First-principles data

| formula | case | functional | remark | result |
|---|---|---|---|---|
| bare CoSi2(111), ending in a Si-Co-Si trilayer | ordered monolayer of the phosphonic acid C8H19O3P (R-PO(OH)2 → RPO3H* + ½ H2, R = octyl), 3.28 molecules per nm², 2 per cell | optB88-vdW on rev-vdW-DF2 geometries | not checked against measurements; includes a rearrangement of the surface | SAM formation energy per molecule vs the unfunctionalized surface and gas-phase precursor (negative if exothermic) -2.70 eV |
| adsorbate-free Nb(110) surface | ordered monolayer of the phosphonic acid C4H11O3P (R-PO(OH)2 → RPO3H* + ½ H2, R = butyl), packing density 4.34 molecules/nm², 1 per supercell | optB88-vdW on rev-vdW-DF2 geometries | not checked against measurements | SAM formation energy per molecule vs the unfunctionalized surface and gas-phase precursor (negative if exothermic) -3.58 eV |
| adsorbate-free Rh(111) surface | ordered monolayer of the phosphonic acid C11H26NO3P (R-PO(OH)2 → RPO3H* + ½ H2, R = 11-aminoundecyl), packing density 3.22 molecules/nm², 1 per supercell | r2SCAN+rVV10 on rev-vdW-DF2 geometries | not checked against measurements | SAM formation energy per molecule vs the unfunctionalized surface and gas-phase precursor (negative if exothermic) -2.66 eV; surface work function prior to functionalisation 5.26 eV |
| uncovered (110) surface of SnO<sub>2</sub> with the rutile structure | ordered monolayer of the thiol C11H22S (R-SH → RS* + H*, R = undec-10-enyl, H* on a surface anion), packing density 3.11 molecules/nm², 2 per supercell | r2SCAN+rVV10 on rev-vdW-DF2 geometries | not checked against measurements; sensitive to the slab's thickness | SAM formation energy per molecule vs the unfunctionalized surface and gas-phase precursor (negative if exothermic) -2.85 eV |
| bare Pt(111) | ordered monolayer of the thiol C12H23F3S (R-SH → RS* + ½ H2, R = 12,12,12-trifluorododecyl), 5 molecules per nm², 1 per cell | rev-vdW-DF2 | not checked against measurements | SAM formation energy per molecule vs the unfunctionalized surface and gas-phase precursor (negative if exothermic) -2.35 eV; monolayer formation energy per unit area from the uncoated surface and the gas (negative if favourable) -11.7 eV/nm²; surface work function prior to functionalisation 5.98 eV |
| bare tetragonal SrTiO3(001), TiO2-ended | ordered monolayer of the alcohol C8H18O (R-OH → RO* + H*, R = octyl, H* on a surface anion), packing density 3.3 molecules/nm², 1 per supercell | BEEF-vdW on rev-vdW-DF2 geometries | not checked against measurements | SAM formation energy per molecule vs the unfunctionalized surface and gas-phase precursor (negative if exothermic) -1.73 eV |
| bare Ir(111) | ordered monolayer of the thiol C12H23F3S (R-SH → RS* + ½ H2, R = 12,12,12-trifluorododecyl), 3.93 molecules per nm², 1 per cell | optB88-vdW on rev-vdW-DF2 geometries | not checked against measurements; a thicker slab probably binds a little more strongly | SAM formation energy per molecule vs the unfunctionalized surface and gas-phase precursor (negative if exothermic) -3.18 eV |
| adsorbate-free Co(0001) surface | ordered monolayer of the carboxylic acid C12H24O3 (R-COOH → RCOO* + ½ H2, R = 11-hydroxyundecyl), packing density 3.81 molecules/nm², 1 per supercell | optB88-vdW on rev-vdW-DF2 geometries | not checked against measurements | SAM formation energy per molecule vs the unfunctionalized surface and gas-phase precursor (negative if exothermic) -2.39 eV |
| uncovered (110) surface of TiO<sub>2</sub> with the rutile structure | ordered monolayer of the thiol C11H24S (R-SH → RS* + H*, R = undecyl, H* on a surface anion), packing density 5.23 molecules/nm², 2 per supercell | BEEF-vdW on rev-vdW-DF2 geometries | not checked against measurements; sensitive to the slab's thickness; not every molecule is bonded to the surface; protons moved, so the layer isn't quite the equation's product | SAM formation energy per molecule vs the unfunctionalized surface and gas-phase precursor (negative if exothermic) -0.99 eV |
| adsorbate-free Au(111) surface | ordered monolayer of the amine C12H27N (R-NH2 → RNH2*, R = dodecyl), packing density 4.58 molecules/nm², 1 per supercell | BEEF-vdW on rev-vdW-DF2 geometries | not checked against measurements; without the herringbone reconstruction | SAM formation energy per molecule vs the unfunctionalized surface and gas-phase precursor (negative if exothermic) -0.95 eV; surface work function prior to functionalisation 5.34 eV |
| uncovered (110) surface of GeO<sub>2</sub> with the rutile structure | ordered monolayer of the carboxylic acid C7H6O2 (R-COOH → RCOO* + H*, R = phenyl, H* on a surface anion), packing density 4.2 molecules/nm², 3 per supercell | rev-vdW-DF2 | not checked against measurements; sensitive to the slab's thickness | SAM formation energy per molecule vs the unfunctionalized surface and gas-phase precursor (negative if exothermic) -2.03 eV; monolayer formation energy per unit area from the uncoated surface and the gas (negative if favourable) -8.5 eV/nm² |
| bare Al(111) | ordered monolayer of the alkyne C12H5F17 (R-C≡CH → RCC* + ½ H2, R = 1H,1H,2H,2H-perfluorodecyl), 2.42 molecules per nm², 1 per cell | rev-vdW-DF2 | not checked against measurements; a thicker slab binds a little more weakly | SAM formation energy per molecule vs the unfunctionalized surface and gas-phase precursor (negative if exothermic) -1.17 eV; monolayer formation energy per unit area from the uncoated surface and the gas (negative if favourable) -2.8 eV/nm² |
| bare monoclinic ZrO2(-111) | ordered monolayer of the carboxylic acid C7H5F9O2 (R-COOH → RCOO* + H*, R = 1H,1H,2H,2H-perfluorohexyl, H* on a surface anion), 3.38 molecules per nm², 3 per cell | r2SCAN+rVV10 on rev-vdW-DF2 geometries | not checked against measurements | SAM formation energy per molecule vs the unfunctionalized surface and gas-phase precursor (negative if exothermic) -2.85 eV |
| bare wurtzite ZnO(10-10) | ordered monolayer of the sulfonic acid C18H38O3S (R-SO3H → RSO3* + H*, R = octadecyl, H* on a surface anion), 2.39 molecules per nm², 2 per cell | BEEF-vdW on rev-vdW-DF2 geometries | not checked against measurements | SAM formation energy per molecule vs the unfunctionalized surface and gas-phase precursor (negative if exothermic) -3.77 eV |
| bare AlN(10-10) surface | ordered monolayer of the phosphonic acid C6H7O3P (R-PO(OH)2 → RPO3H* + H*, R = phenyl, H* on a surface anion), packing density 2.59 molecules/nm², 2 per supercell | BEEF-vdW on rev-vdW-DF2 geometries | not checked against measurements; protons moved, so the layer isn't quite the equation's product | SAM formation energy per molecule vs the unfunctionalized surface and gas-phase precursor (negative if exothermic) -6.34 eV |
| α-quartz SiO2(10-10) with 7.6 vicinal silanols per nm² | ordered monolayer of the aminosilane C10H17NSi (O-H* + R-SiMe2(NMe2) → O-SiMe2R* + HNMe2, R = phenyl), packing density 2.55 molecules/nm², 2 per supercell | r2SCAN+rVV10 on rev-vdW-DF2 geometries | not checked against measurements | SAM formation energy per molecule vs the unfunctionalized surface and gas-phase precursor (negative if exothermic) -0.92 eV |
| bare WC(0001), ending in W | ordered monolayer of the phosphonic acid C12H27O3P (R-PO(OH)2 → RPO3H* + ½ H2, R = dodecyl), packing density 3.9 molecules/nm², 2 per supercell | BEEF-vdW on rev-vdW-DF2 geometries | not checked against measurements | SAM formation energy per molecule vs the unfunctionalized surface and gas-phase precursor (negative if exothermic) -3.01 eV; surface work function prior to functionalisation 5.11 eV |
| bare GaN(10-10) surface | ordered monolayer of the alcohol C10H5F17O (R-OH → RO* + H*, R = 1H,1H,2H,2H-perfluorodecyl, H* on a surface anion), packing density 2.43 molecules/nm², 2 per supercell | BEEF-vdW on rev-vdW-DF2 geometries | not checked against measurements | SAM formation energy per molecule vs the unfunctionalized surface and gas-phase precursor (negative if exothermic) -3.03 eV |
| hydroxylated α-Al2O3(0001), with 15.3 bridging OH per nm² | ordered monolayer of the silanetriol C6H7F9O3Si (O-H* + R-Si(OH)3 → O-Si(OH)2R* + H2O, R = 1H,1H,2H,2H-perfluorohexyl), 2.56 molecules per nm², 1 per cell | r2SCAN+rVV10 on rev-vdW-DF2 geometries | not checked against measurements; the silanes aren't cross-linked | SAM formation energy per molecule vs the unfunctionalized surface and gas-phase precursor (negative if exothermic) -0.87 eV |
| adsorbate-free Ni(111) surface | ordered monolayer of the phosphonic acid C2H7O3P (R-PO(OH)2 → RPO3H* + ½ H2, R = ethyl), packing density 3.85 molecules/nm², 1 per supercell | optB88-vdW on rev-vdW-DF2 geometries | not checked against measurements | SAM formation energy per molecule vs the unfunctionalized surface and gas-phase precursor (negative if exothermic) -1.70 eV |
| bare RuAl(110) surface | ordered monolayer of the carboxylic acid C12H22O2 (R-COOH → RCOO* + ½ H2, R = undec-10-enyl), packing density 3.99 molecules/nm², 1 per supercell | r2SCAN+rVV10 on rev-vdW-DF2 geometries | not checked against measurements; r2SCAN+rVV10's magnetism here may be an artefact | SAM formation energy per molecule vs the unfunctionalized surface and gas-phase precursor (negative if exothermic) -2.19 eV; surface work function prior to functionalisation 4.80 eV |
| (001) face of bare monoclinic HfO<sub>2</sub> | ordered monolayer of the carboxylic acid C12H24O3 (R-COOH → RCOO* + H*, R = 11-hydroxyundecyl, H* on a surface anion), packing density 3.79 molecules/nm², 1 per supercell | r2SCAN+rVV10 on rev-vdW-DF2 geometries | not checked against measurements; the surface may rebuild to a lower form; includes a rearrangement of the surface | SAM formation energy per molecule vs the unfunctionalized surface and gas-phase precursor (negative if exothermic) -3.66 eV |
| bare RuO<sub>2</sub>(110) surface | ordered monolayer of the sulfonic acid C12H26O3S (R-SO3H → RSO3* + H*, R = dodecyl, H* on a surface anion), packing density 3.4 molecules/nm², 2 per supercell | optB88-vdW on rev-vdW-DF2 geometries | not checked against measurements; r2SCAN+rVV10's magnetism here may be an artefact; without spin, though the layer may be magnetic | SAM formation energy per molecule vs the unfunctionalized surface and gas-phase precursor (negative if exothermic) -4.00 eV |
| bare Ag(111) | ordered monolayer of the phosphonic acid C12H11O3P (R-PO(OH)2 → RPO3H* + ½ H2, R = biphenyl-4-yl), 3.97 molecules per nm², 2 per cell | optB88-vdW on rev-vdW-DF2 geometries | not checked against measurements | SAM formation energy per molecule vs the unfunctionalized surface and gas-phase precursor (negative if exothermic) -2.13 eV |
| adsorbate-free Ti(0001) surface | ordered monolayer of the thiol C18H38S (R-SH → RS* + ½ H2, R = octadecyl), packing density 5.39 molecules/nm², 2 per supercell | BEEF-vdW on rev-vdW-DF2 geometries | not checked against measurements; r2SCAN+rVV10's magnetism here may be an artefact; without spin, though the layer may be magnetic | SAM formation energy per molecule vs the unfunctionalized surface and gas-phase precursor (negative if exothermic) -3.32 eV |
| bare NiAl(110) surface | ordered monolayer of C6H6O (R-OH → RO* + ½ H2, R = phenyl), packing density 3.46 molecules/nm², 2 per supercell | optB88-vdW on rev-vdW-DF2 geometries | not checked against measurements | SAM formation energy per molecule vs the unfunctionalized surface and gas-phase precursor (negative if exothermic) -1.32 eV |